Simulation summary

Bi2S2Se in Immm was studied in PBEsol, where its hole mass (harmonic mean over directions) equals 0.222 m_e, its shear modulus (Hill average) equals 13.01 GPa, its Young's modulus (Hill average) equals 35.23 GPa, its Poisson's ratio (Hill average) equals 0.354 and its longitudinal speed of sound in a polycrystal equals 3.015 km/s.

Within BLYP, Mg7S3Te4 in Imm2 is found to have a hole mass (harmonic mean over directions) of 0.511 m_e.

Within HISS, SrThF6 in Fm-3m (remark: doubtful) is found to have a hole mass (harmonic mean over directions) of 1.665 m_e.

Within PBEsol, InGa5Al2P8 (indium gallium aluminum phosphide) in R3m is found to have a hole mass (harmonic mean over directions) of 0.342 m_e, a shear modulus (Hill average) of 47.35 GPa, a Young's modulus (Hill average) of 119.2 GPa, an elastic constant C11 of 153.0 GPa and an elastic constant C12 of 50.21 GPa.

Mg3ZnS4 (magnesium zinc sulfide) in R-3m was studied in PBEsol, where its hole mass (harmonic mean over directions) equals 0.863 m_e.

RbAuSe (rubidium gold selenide) in Cmcm was studied in PBEsol, where its hole mass (harmonic mean over directions) equals 0.743 m_e.

AlGa2PAs2 in I-4m2 was studied in r²SCAN, where its hole mass (harmonic mean over directions) equals 0.206 m_e.

Ba4P2ClBr in P2/m was studied in PBEsol (remark: doubtful), where its hole mass (harmonic mean over directions) equals 1.323 m_e.

BaSr3Cl4Br4 in I4mm was studied in r²SCAN (remark: doubtful), where its hole mass (harmonic mean over directions) equals 1.015 m_e.

NaAg4Cl5 in I4/mmm was studied in LDA, where its hole mass (harmonic mean over directions) equals 0.785 m_e.

PbTa2O6 (lead tantalum oxide) in C2/m was studied in HSEsol (remark: doubtful), where its hole mass (harmonic mean over directions) equals 0.689 m_e.

Within r2SCAN+D3(BJ), KNa5H4F2 in Cm (remark: doubtful) is found to have a hole mass (harmonic mean over directions) of 2.805 m_e.

Within r²SCAN, SrYNO in P4/mmm is found to have a hole mass (harmonic mean over directions) of 0.369 m_e.

Within PBEsol+SOC, RbVN2 (rubidium vanadium nitride) in Fd-3m (remark: doubtful) is found to have a hole mass (harmonic mean over directions) of 0.256 m_e.

MgGe2S2Se in I4/mmm was studied in MGGAC, where its hole mass (harmonic mean over directions) equals 0.124 m_e and its median energy of the optical transitions equals 2.787 eV.

Within PBEsol+U, CsRbAg2BrCl3 in Cm is found to have a hole mass (harmonic mean over directions) of 1.851 m_e.

Zn3InAlS6 in R3 was studied in PBEsol+D3(BJ), where its hole mass (harmonic mean over directions) equals 0.651 m_e.

Within TPSS, HfSn2GeO8 in C2/m is found to have a hole mass (harmonic mean over directions) of 1.583 m_e.

BiNbO4 (bismuth niobium oxide) in P2/c was studied in mBJ, where its hole mass (harmonic mean over directions) equals 0.908 m_e.

Within r2SCAN+D3(BJ)-ATM, In3AlGaSb5 in Cm is found to have a hole mass (harmonic mean over directions) of 0.068 m_e.

Mg4Cd2TeSe5 in P1 was studied in PBEsol, where its hole mass (harmonic mean over directions) equals 0.401 m_e, its shear modulus (Hill average) equals 14.47 GPa, its Young's modulus (Hill average) equals 39.33 GPa, its highest zone-centre vibration of the computed cell equals 291.5 cm⁻¹, its energy of mixing from Mg2CdTe3 and Mg2CdSe3 in the Cc structure equals 9.392 meV/atom and its Poisson's ratio (Hill average) equals 0.359.

Within EV93, SrSc2S4 in I422 is found to have a hole mass (harmonic mean over directions) of 1.344 m_e.

Within SCAN+rVV10, Mg4TiSiO8 in F-43m is found to have a hole mass (harmonic mean over directions) of 2.192 m_e and an energy of mixing from Mg2SiO4 and Mg2TiO4 in the Fd-3m structure of 14.58 meV/atom.

Within r²SCAN, InGa4As5 (indium gallium arsenide) in I-4 is found to have a hole mass (harmonic mean over directions) of 0.101 m_e.

MgCd2C3N6 in C2/m was studied in LDA, where its hole mass (harmonic mean over directions) equals 0.823 m_e and its energy of mixing from MgCN2 and CdCN2 in the R-3m structure equals 1.927 meV/atom.

Within OFR2, K2TlGaSe6 (potassium thallium gallium selenide) in Cm (remark: doubtful: the gap is so narrow that the bands may be inverted) is found to have a hole mass (harmonic mean over directions) of 0.399 m_e.

Be2SeTe in I-42d was studied in PBEsol, where its hole mass (harmonic mean over directions) equals 0.392 m_e, its shear modulus (Hill average) equals 46.47 GPa, its Young's modulus (Hill average) equals 113.8 GPa, its elastic constant C11 equals 113.7 GPa and its elastic constant C12 equals 46.06 GPa.

Ga2Al3P2Sb3 in R3m was studied in PBEsol, where its hole mass (harmonic mean over directions) equals 0.152 m_e, its shear modulus (Hill average) equals 35.29 GPa, its Young's modulus (Hill average) equals 89.21 GPa, its elastic constant C11 equals 116.0 GPa and its elastic constant C12 equals 38.63 GPa.

Cd2MnCl6 (cadmium manganese chloride) in P-31m was studied in rVV10 (remark: doubtful), where its hole mass (harmonic mean over directions) equals 1.734 m_e.

Within r²SCAN, MgCdZn2O4 (magnesium cadmium zinc oxide) in R3m is found to have a hole mass (harmonic mean over directions) of 0.757 m_e.

Within LDA, ScIn2Ga2N5 (scandium indium gallium nitride) in Imm2 is found to have a hole mass (harmonic mean over directions) of 0.634 m_e.

BaCaSnO4 (barium calcium tin oxide) in Cmcm was studied in PBEsol (remark: doubtful), where its hole mass (harmonic mean over directions) equals 1.509 m_e.